| formula | symmetry | system | functional | result |
|---|---|---|---|---|
| CrGe2F6 | P-1, #2 | - | BEEF-vdW | calculated largest energy gap near the Fermi level 0.782 eV; calculated E_gap (HOMO-LUMO) 0.782 eV |
| Ti8C4N3O | R-3m, #166 | - | HSE06 | DOS within ~0.4 eV of EF 0.263 states/eV per atom |
| delafossite copper gallium oxide(10-10) surface | R-3m, #166 | film thickness 5.1 Å | HSE06 | VBM depth below vacuum 5.2 eV |
| Sn3HfS7Se | R3m, #160 | neutral V_S (site 2 of 3), periodic cell with 24 atoms | optB86b-vdW | calculated largest energy gap near the Fermi level 0.336 eV; calculated E_gap (HOMO-LUMO) 0.336 eV |
| In4HfSn2O12 | P1 | - | PBEsol | calculated energy gap 1.7 eV |
| CoPb2TeO6 | C2/m, #12 | neutral V_O (site 1 of 2), periodic cell with 30 atoms | HSE06 | calculated largest energy gap near the Fermi level 2.818 eV; calculated E_gap (HOMO-LUMO) 2.818 eV; total spin magnetic moment of the cell 9 μ_B; maximum local spin moment 2.693 μ_B |
| Mg2LaPd2 | I4/mmm | (100) surface, 10.3 Å film | PET-OMat-S (machine-learned potential) | surface energy 0.9 J/m² |
| calcium peroxide (CaO2) | - | (001) surface slab, t ≈ 14 Å, outermost Ca atoms replaced with Mg | HSE06 | calculated energy gap 3.7 eV |